Calculated properties

[rev-vdW-DF2] α-cristobalite SiO2(101) with 4.9 single silanols per nm², band of the Si-O stretch of OH bonded to Si (mixed with the motion of the slab's own bonds; the higher in wavenumber of 2 such; 2 modes per cell) at the reacting site after the step O-H* + Mo(NtBu)2(NMe2)2 → O-Mo(NtBu)2(NMe2)* + HNMe2, 1.6 nm² cell (remark: such values missed their lab check in r2SCAN+rVV10; the product may have lower forms): harmonic band position averaged over modes with intensities as weights = 933 cm⁻¹